Calculated properties

substitutional Co on the Al sublattice at the Σ9 (221)/[1-10] STGB in CsCl-type NiAl, most open Al substitutional site, solute coverage 1/0.74 nm⁻² by r2SCAN (remark: not checked against measurements) -> solute binding energy relative to a substitutional site in bulk NiAl, negative if bound 0.11 eV